[DFT (PBEsol)] In2Ga5AlP8 in P3m1, No. 156, uniaxial strain ∥ [1-100]: +3%: mean transverse strain = -0.670 %